amorphous In-Ga-Zn-O (In:Ga:Zn = 1:3:2), O atom (neighbours Ga at 1.96 Å (which has 5 O), Zn at 2.04 Å (5 O), In at 2.11 Å (6 O), Ga at 2.16 Å (5 O)), defect-free, quenched sample 8, 1 eV broadening, energy scale calibrated to ZnO's measured peak by r²SCAN with half a core hole (remark: such values missed their lab check; a learned potential made the glass) => onset of the O K-edge absorption (where the cross-section reaches 0.25 Mb) 531.73 eV, centroid of the O K-edge absorption (over 528 to 548 eV) 539.20 eV, peak energy of the O K-edge absorption (1st of 4 peaks) 534.2 eV, peak energy of the O K-edge absorption (2nd of 4 peaks) 539.8 eV, peak energy of the O K-edge absorption (3rd of 4 peaks) 542.7 eV, peak energy of the O K-edge absorption (4th of 4 peaks) 546.1 eV
indium gallium oxide (amorphous, 2 In per 1 Ga), mean spectrum of 8 random O atoms, defect-free, quenched sample 8, 1 eV broadening, energy scale calibrated to ZnO's measured peak by LAK with a full core hole on r²SCAN geometries (remark: such values missed their lab check; a learned potential made the glass) => onset of the O K-edge absorption (where the cross-section reaches 0.25 Mb) 532.06 eV, centroid of the O K-edge absorption (over 528 to 548 eV) 538.40 eV, peak energy of the O K-edge absorption (the only peak) 534.2 eV
amorphous In-Ga-Zn oxide (In:Ga:Zn = 2:2:1), O atom (neighbours Ga at 1.83 Å (which has 4 O), Zn at 1.99 Å (4 O), In at 2.18 Å (6 O)), defect-free, quenched sample 8, 1 eV broadening, energy scale calibrated to ZnO's measured peak by LAK with a full core hole on r²SCAN geometries (remark: such values missed their lab check; a learned potential made the glass) => onset of the O K-edge absorption (where the cross-section reaches 0.25 Mb) 531.80 eV, centroid of the O K-edge absorption (over 528 to 548 eV) 538.41 eV, peak energy of the O K-edge absorption (1st of 2 peaks) 535.3 eV, peak energy of the O K-edge absorption (2nd of 2 peaks) 538.4 eV
indium zinc oxide (amorphous, 1 In per 2 Zn), O atom (neighbours Zn at 1.92 Å (which has 4 O), In at 2.08 Å (5 O), Zn at 2.14 Å (4 O), In at 2.20 Å (6 O)), defect-free, quenched sample 2, 1 eV broadening, energy scale calibrated to ZnO's measured peak by r²SCAN with half a core hole (remark: such values missed their lab check; a learned potential made the glass) => onset of the O K-edge absorption (where the cross-section reaches 0.25 Mb) 531.42 eV, centroid of the O K-edge absorption (over 528 to 548 eV) 538.79 eV, peak energy of the O K-edge absorption (1st of 4 peaks) 533.6 eV, peak energy of the O K-edge absorption (2nd of 4 peaks) 536.1 eV, peak energy of the O K-edge absorption (3rd of 4 peaks) 538.5 eV, peak energy of the O K-edge absorption (4th of 4 peaks) 543.0 eV
indium gallium oxide (amorphous, 1 In per 2 Ga), O atom (neighbours Ga at 1.85 Å (which has 4 O), Ga at 1.89 Å (5 O), In at 2.28 Å (6 O)), defect-free, quenched sample 1, 1 eV broadening, energy scale calibrated to ZnO's measured peak by r²SCAN with a full core hole (remark: such values missed their lab check; a learned potential made the glass) => onset of the O K-edge absorption (where the cross-section reaches 0.25 Mb) 532.29 eV, centroid of the O K-edge absorption (over 528 to 548 eV) 538.51 eV, peak energy of the O K-edge absorption (1st of 2 peaks) 534.1 eV, peak energy of the O K-edge absorption (2nd of 2 peaks) 538.5 eV
indium zinc oxide (amorphous, 1 In per 1 Zn), O atom (neighbours Zn at 1.94 Å (which has 5 O), In at 2.09 Å (5 O), In at 2.19 Å (6 O), In at 2.19 Å (6 O)), defect-free, quenched sample 3, 1 eV broadening, energy scale calibrated to ZnO's measured peak by r²SCAN with a full core hole (remark: such values missed their lab check; a learned potential made the glass) => onset of the O K-edge absorption (where the cross-section reaches 0.25 Mb) 532.29 eV, centroid of the O K-edge absorption (over 528 to 548 eV) 538.18 eV, peak energy of the O K-edge absorption (1st of 2 peaks) 534.5 eV, peak energy of the O K-edge absorption (2nd of 2 peaks) 537.3 eV
amorphous form of Ga2O3, O atom (neighbours Ga at 1.87 Å (which has 5 O), Ga at 1.90 Å (4 O), Ga at 1.93 Å (5 O)), defect-free, quenched sample 8, 1 eV broadening, energy scale calibrated to ZnO's measured peak by r²SCAN with half a core hole (remark: such values missed their lab check; a learned potential made the glass) => onset of the O K-edge absorption (where the cross-section reaches 0.25 Mb) 532.87 eV, centroid of the O K-edge absorption (over 528 to 548 eV) 539.39 eV, peak energy of the O K-edge absorption (1st of 3 peaks) 535.1 eV, peak energy of the O K-edge absorption (2nd of 3 peaks) 540.5 eV, peak energy of the O K-edge absorption (3rd of 3 peaks) 542.7 eV
amorphous In-Ga-Zn-O (In:Ga:Zn = 1:4:1), O atom (neighbours Ga at 1.81 Å (which has 5 O), Ga at 1.91 Å (5 O), Zn at 1.94 Å (5 O)), defect-free, quenched sample 4, 1 eV broadening, energy scale calibrated to ZnO's measured peak by r²SCAN with half a core hole (remark: such values missed their lab check; a learned potential made the glass) => onset of the O K-edge absorption (where the cross-section reaches 0.25 Mb) 532.75 eV, centroid of the O K-edge absorption (over 528 to 548 eV) 539.12 eV, peak energy of the O K-edge absorption (1st of 3 peaks) 534.1 eV, peak energy of the O K-edge absorption (2nd of 3 peaks) 538.0 eV, peak energy of the O K-edge absorption (3rd of 3 peaks) 541.2 eV
indium zinc oxide (amorphous, 5 In per 1 Zn), O atom (neighbours Zn at 2.00 Å (which has 4 O), In at 2.06 Å (4 O), In at 2.18 Å (6 O), In at 2.33 Å (6 O); 3.22 Å from the defect) at an O vacancy (charge 0; the missing O was bonded to 3 In and 1 Zn; nearest metals In at 1.8 Å, Zn at 2.4 Å, In at 2.6 Å, In at 2.7 Å and In at 3.0 Å), 1 eV broadening, energy scale calibrated to ZnO's measured peak by r²SCAN with half a core hole (remark: such values missed their lab check; a learned potential made the glass; it may ionize in a larger cell) => onset of the O K-edge absorption (where the cross-section reaches 0.25 Mb) 531.10 eV, centroid of the O K-edge absorption (over 528 to 548 eV) 538.56 eV, peak energy of the O K-edge absorption (1st of 4 peaks) 533.2 eV, peak energy of the O K-edge absorption (2nd of 4 peaks) 538.9 eV, peak energy of the O K-edge absorption (3rd of 4 peaks) 542.5 eV, peak energy of the O K-edge absorption (4th of 4 peaks) 547.3 eV
gallium zinc oxide (amorphous, 1 Ga per 2 Zn), O atom (neighbours Ga at 1.77 Å (which has 3 O), Zn at 1.98 Å (4 O), Zn at 2.04 Å (4 O); 3.35 Å from the defect) at an O vacancy (charge +2; the missing O was bonded to 1 Ga and 2 Zn; nearest metals Zn at 1.7 Å, Ga at 2.6 Å, Zn at 3.1 Å, Zn at 3.2 Å and Ga at 3.3 Å), 1 eV broadening, energy scale calibrated to ZnO's measured peak by LAK with a full core hole on r²SCAN geometries (remark: such values missed their lab check; a learned potential made the glass) => onset of the O K-edge absorption (where the cross-section reaches 0.25 Mb) 530.70 eV, centroid of the O K-edge absorption (over 528 to 548 eV) 538.05 eV, peak energy of the O K-edge absorption (1st of 5 peaks) 531.2 eV, peak energy of the O K-edge absorption (2nd of 5 peaks) 534.3 eV, peak energy of the O K-edge absorption (3rd of 5 peaks) 535.8 eV, peak energy of the O K-edge absorption (4th of 5 peaks) 542.6 eV
amorphous In-Ga-Zn-O (In:Ga:Zn = 2:1:2), random O atom, defect-free by LAK with a full core hole on r²SCAN geometries (remark: such values missed their lab check; a learned potential made the glass) => onset of the O K-edge absorption (where the cross-section reaches 0.25 Mb, with 1 eV broadening, calibrated to ZnO's measured peak, mean over the 3 sites where it's bonded to 2 In and 2 Ga) 532.25 eV, onset of the O K-edge absorption (where the cross-section reaches 0.25 Mb, with 1 eV broadening, calibrated to ZnO's measured peak, mean over the 5 sites where it's bonded to 2 In, 1 Ga and 1 Zn) 531.99 eV, onset of the O K-edge absorption (where the cross-section reaches 0.25 Mb, with 1 eV broadening, calibrated to ZnO's measured peak, mean over the 8 sites where it's bonded to 2 In and 2 Zn) 531.75 eV, onset of the O K-edge absorption (where the cross-section reaches 0.25 Mb, with 1 eV broadening, calibrated to ZnO's measured peak, mean over the 7 sites where it's bonded to 3 In and 1 Zn) 531.45 eV, onset of the O K-edge absorption (where the cross-section reaches 0.25 Mb, with 1 eV broadening, calibrated to ZnO's measured peak, mean over the 6 sites where it's bonded to 1 In, 1 Ga and 1 Zn) 531.94 eV, onset of the O K-edge absorption (where the cross-section reaches 0.25 Mb, with 1 eV broadening, calibrated to ZnO's measured peak, mean over the 3 sites where it's bonded to 1 In, 1 Ga and 2 Zn) 532.08 eV
amorphous In-Ga oxide (In:Ga = 1:5), O atom (neighbours Ga at 1.81 Å (which has 4 O), Ga at 2.03 Å (6 O), Ga at 2.05 Å (5 O), Ga at 2.19 Å (5 O); 2.34 Å from the defect) at an O vacancy (charge +2; the missing O was bonded to 3 Ga; nearest metals Ga at 2.1 Å, Ga at 2.5 Å, Ga at 2.8 Å, Ga at 3.1 Å and Ga at 3.2 Å), 1 eV broadening, energy scale calibrated to ZnO's measured peak by LAK with a full core hole on r²SCAN geometries (remark: such values missed their lab check; a learned potential made the glass) => onset of the O K-edge absorption (where the cross-section reaches 0.25 Mb) 532.42 eV, centroid of the O K-edge absorption (over 528 to 548 eV) 538.83 eV, peak energy of the O K-edge absorption (1st of 2 peaks) 534.6 eV, peak energy of the O K-edge absorption (2nd of 2 peaks) 539.7 eV